α-cristobalite SiO2(101) with 4.9 single silanols per nm², O atom (in C9H17HfN2O3; bonded to O and C; accepting an H bond from O) of the adsorbed product of the step O-Hf(C5H5)(NMe2)2* + O3 → O-Hf(C5H5)(NMe2)(NMeCH2-OOOH)* (earlier: HfCp(NMe2)3 binds at O-H and loses NMe2 as HNMe2), coverage 0.61 per nm²; PBEsol ΔSCF on r²SCAN+rVV10 geometries (remark: its lab check passed, but had no case like this; the product may have lower forms; less sure, as electrons probably drifted into a level that the hole pulls down); O 1s XPS binding energy referred to the vacuum level of the surface before adsorption and calibrated to a single measured peak: 539.21 eV; O 1s BE shift from the substrate signal: 1.27 eV
monoclinic HfO₂(-111) hydroxylated to 2.3 bridged and 2.3 terminal OH groups/nm², O atom (bonded to H and C, and to Hf of the surface; donating an H bond to O) of intact adsorbed EtOH, adsorbed at an areal density of 0.76/nm²; PBEsol ΔSCF on r²SCAN+rVV10 geometries (remark: its lab check passed, but had no case like this); O 1s XPS binding energy referred to the vacuum level of the surface before adsorption and calibrated to a single measured peak: 537.83 eV; O 1s BE shift from the substrate signal: 2.48 eV
non-crystalline Al₂O₃ carrying 7.2 fluorine atoms per nm² of surface, surface O atom (bonded to Mo of the adsorbate; 1.6 Å above the adsorbate-free surface's top heavy atom) beside reacted MoF6 (turned into F6MoO (with O from the slab, on Al)), adsorbed at an areal density of 0.90/nm²; HSE06 ΔSCF on r²SCAN+rVV10 geometries (remark: its lab check passed, but had no case like this; one small patch, and a learned potential made the glass; the surface is metastable, as it has a lower form; other products may be lower; less sure, as electrons probably drifted into a level that the hole pulls down); O 1s XPS binding energy referred to the vacuum level of the surface before adsorption and calibrated to a single measured peak: 539.88 eV; O 1s BE shift from the substrate signal: 2.16 eV
pristine am-InGaZnO₄ surface, surface O atom (bonded to Ga, Zn and In, and to Zr of the adsorbate; 1.7 Å below the adsorbate-free surface's top heavy atom) beside intact adsorbed ZrCl4, adsorbed at an areal density of 0.86/nm²; HSE06 ΔSCF on r²SCAN+rVV10 geometries (remark: its lab check passed, but had no case like this; one small patch, and a learned potential made the glass); O 1s XPS binding energy referred to the vacuum level of the surface before adsorption and calibrated to a single measured peak: 536.46 eV; O 1s BE shift from the substrate signal: 0.41 eV